formula	space group	case	theory	result
Rh2ZnAl	#225	uniaxial [001] strain of -1%	MACE-MPA-0 (machine-learned potential)	elastic strain energy 0.941 meV/atom; uniaxial stress (tension positive) -2.240 GPa
AuAlS2	#166	-	G0W0+BSE	BSE refractive index at 589 nm 2.995